Calculated properties

As measured, unstrained CdTe (sphalerite, F-43m) has a band gap of 1.5 eV (at Γ). When CdTe (+0.5% biaxial strain in the (001) plane) is calculated with DFT (LDA), the theoretical smallest direct gap is 0.609 eV.

We ran DFT-PBE on MgKH3 (Pm-3m) (-2.25% uniaxial strain along [111]) and found that its electron effective mass is 0.36 m_e.

We ran DFT-r2SCAN on B2 AgSc (at 10 GPa) and found that its electron-phonon coupling constant λ is 0.368 and its electrons' mean free path at 300 K is 5.682 nm.

When D022 NbAl3 (I4/mmm) is calculated with DFT-PBEsol, the density of states within about 0.4 eV of the Fermi level is 0.155 states/eV per atom, the shear modulus (Hill average) is 110.7 GPa, the Young's modulus (Hill average) is 260.4 GPa, the elastic constant C11 is 258.4 GPa, the elastic constant C12 is 101.1 GPa and the elastic constant C13 is 50.48 GPa.

Measurements on ZnO (P63mc) at ambient pressure find a hole mass of 0.59 m_e (overall value). We ran DFT-PBE on ZnO (at 2.5 GPa) and found that its hole mass (harmonic mean over directions) is 0.484 m_e.

When MoNb2CN2 (P-6m2) is calculated with PBEsol+SOC (remark: doubtful: it includes the strain energy of another functional's geometry), the formation energy is -0.80 eV/atom.

When antifluorite Li2Se (Fm-3m) (-1.6% uniaxial strain along [001]) is calculated with PET-OMAD-S (machine-learned potential), the energy relative to the unstrained cell is 0.759 meV/atom and the uniaxial stress, positive in tension is -0.883 GPa.

When TiNaSe2 (R-3m) is calculated with AM05, the magnetic moment is 0.10 μB/atom.

When W2Ag (P-3m1) is calculated with EAM (force field), the lowest optical phonon at the zone centre (negative if imaginary) is 89.28 cm⁻¹.

When Ni2CaSi2 (I4/mmm) is calculated with PET-OMAD-S (machine-learned potential) (remark: without LO-TO splitting), the highest zone-center phonon is 357 cm-1.

We ran DFT (LDA) on PtCu3 (Fm-3m) and found that its density of states within about 0.2 eV of the Fermi level is 0.320 states/eV per atom and its mean Fermi velocity is 7.497 10⁵ m/s.

We ran DFT-PBEsol on ZnSiN2 (R-3m) and found that its elastic constant C13 is 103.4 GPa, its elastic constant C33 is 502.8 GPa, its elastic constant C44 is 65.18 GPa, its Poisson's ratio (Hill average) is 0.285, its longitudinal speed of sound in a polycrystal is 8.448 km/s and its transverse speed of sound in a polycrystal is 4.632 km/s.

When Ni2AgSn (Fm-3m) is calculated with PET-OMat-S (machine-learned potential), the shear modulus (Hill average) is 26.83 GPa, the Young's modulus (Hill average) is 75.43 GPa, the elastic constant C11 is 139.1 GPa, the elastic constant C12 is 130.4 GPa, the elastic constant C44 is 70.05 GPa and the Poisson's ratio (Hill average) is 0.406.

We ran DFT-PBEsol on zinc-blende BeSe and found that its mean lattice thermal conductivity at 300 K is 108.5 W/(m K) and its mean lattice thermal conductivity at 300 K with a single isotope of each element is 263.9 W/(m K).

In the lab, K2S (Fm-3m) shows a density of 1.74 g/cm³ (cubic, 298 K) and a = 7.39 Å (fluorite, X-ray diffraction). When antifluorite K2S is calculated with DFT-PBEsol, the density is 1.870 g/cm³, the mean distance to the nearest neighbour is 3.168 Å, the lattice constant a is 7.316 Å and the mean distance from the S site to its 8 nearest neighbours is 3.168 Å.

We ran DFT-PBEsol on TaNbCo6 (P-6m2) and found that its formation energy is -0.25 eV/atom.